{"formula": "perovskite SrTiO3 with 4 Ca for Sr and 4 Hf for Ti in 8 formula units", "case": "one quasi-random cell, stress-free", "xc": "r²SCAN+rVV10", "remark": "not checked against measurements; the perovskite cell's tilts and polarity may come from its cation order", "energy with respect to 0.5 SrTiO₃ + 0.5 CaHfO₃ in their perovskite phases [meV per formula unit]": 145.0}
{"formula": "a free-standing (001) film of 6 cation layers cut from monoclinic (P21/c) Hf0.5Zr0.5O2", "case": "Hf and Zr in alternate planes, 2×1 cell, bare, doped with 1 Ti for Hf per 53 Å² cell, dopants in the second cation layer at the face with the lower vacuum level before doping", "xc": "PBEsol on r²SCAN+rVV10 geometries", "remark": "not checked against measurements", "doping reaction energy (reactant: rutile TiO₂, by-product: monoclinic HfO₂) [eV per Ti]": 0.143, "doping-induced change in the work function difference between faces (initially higher vacuum-level face minus initially lower) [eV]": 0.02}